Simulation summary

rev-vdW-DF2 run on H at the coincidence interface of Cu(111) with two sheets of 2H-MoS2, one solute atom per 1.04 nm², matched at 19:12 surface cells, rotated by 6.6°, MoS2 strained by -0.2% and -0.2% (remark: not checked against measurements; an idealized interface, with no sites tried inside the MoS2) finished: E_seg,min (from a bulk Cu interstitial site, negative if bound) = -0.10 eV
GGA-PBEsol run on a single B adatom on W(110) (remark: not checked against measurements) finished: energy of adsorption from the free atom (negative for stable adsorption) = -6.846 eV
rev-vdW-DF2 run on CH3OH* dissociation to CH3O* + H* on C2H5/Ru(0001) with 5.9 C2H5 species/nm², simulation cell of 1.02 nm² in the surface plane (remark: this method missed its lab check on clean surfaces' barriers) finished: intrinsic activation energy of the surface step, from the adsorbed reactant = 0.84 eV, reverse barrier height, Eb,rev, from products at infinite separation on the surface = 1.14 eV, ETS − E(gas-phase reactant) = 0.52 eV
r²SCAN run on amorphous mixed oxide of indium, gallium and zinc in the atomic proportions 3:2:1, O atom (bonded to 1 In, 2 Ga and 1 Zn; 2.83 Å from the defect) at an O vacancy holding one H (charge -1; as H on metal; the missing O was bonded to 2 In, 1 Ga and 1 Zn; nearest metals Ga at 2.1 Å, In at 2.1 Å, Zn at 2.5 Å, In at 2.5 Å and In at 3.6 Å) (remark: not checked against measurements; a learned potential made the glass; metals trap two of the electrons, and in HSE06 such forms are almost never as stable as charge +1; includes a lasting rearrangement of the glass; without the cell's charged background, about 0.2 eV higher per unit of positive charge; with the core hole its sign may differ) finished: initial-state O 1s core-level binding energy shift relative to the O average in the defect-free film = 1.20 eV, initial-state contribution to the O 1s binding energy shift, referenced to the same atom with no defect present = 0.08 eV
harmonic transition-state theory on RPBE//rev-vdW-DF2 run on the reaction Al(CH3)2Cl2* + NiCl* → Al(CH3)Cl2* + Ni(CH3)Cl* on Al-terminated NiAl(100) (remark: the saddle is only one stage's, and another may be higher; DFT didn't follow the whole path) finished: log10 of the forward rate constant in s⁻¹ at 200 °C, per site at unit coverages = 6.1, log10 of the forward rate constant in s⁻¹ at 300 °C, per site at unit coverages = 7.1, log10 of the forward rate constant in s⁻¹ at 400 °C, per site at unit coverages = 7.9, log10 of the reverse rate constant in s⁻¹ at 300 °C, per site at unit coverages = 3.0
HSE run on Al8SbAs7 [F-43m], interstitial Mo, an ordered alloy (remark: a lower state may be missing; less sure for a partly filled d or f shell; this method missed its lab check) finished: E(0/+1) - E_VBM = 0.93 eV, E_CBM - E(0/+1) = 0.73 eV
r²SCAN run on amorphous mixed oxide of indium, gallium and zinc in the atomic proportions 1:4:1, In atom (bonded to 6 O; 3.68 Å from the defect) at an O vacancy holding one H (charge +1; as H on metal; the missing O was bonded to 2 Ga and 1 Zn; nearest metals Ga at 1.9 Å, Ga at 1.9 Å, Zn at 2.3 Å, Zn at 3.6 Å and Zn at 3.7 Å) (remark: not checked against measurements; a learned potential made the glass; without the cell's charged background, about 0.2 eV higher per unit of positive charge; with the core hole its sign may differ) finished: initial-state In 1s core-level binding energy shift relative to the In average in the defect-free film = -0.13 eV, initial-state contribution to the In 1s binding energy shift, referenced to the same atom with no defect present = 0.19 eV
HSE run on wurtzite BeO [P63mc], Gd on Be's site (remark: this method missed its lab check) finished: lowest charge state that is stable = -3 e